Task: estimate the HSE06 ΔSCF on r2SCAN+rVV10 geometries result for a surface Mg atom (bonded to 5 O; 1.1 Å below the adsorbate-free surface's top heavy atom; one of 2 alike) beside intact adsorbed SiCl4 on hydroxylated MgO(111), with 13.1 bridging OH per nm² (coverage 1.09 per nm²) (remark: its lab check passed, but had no case like this; a bond of the surface opens).
Answer: core-level Mg 2p3/2 binding-energy shift (relative to the substrate's own line) 0.34 eV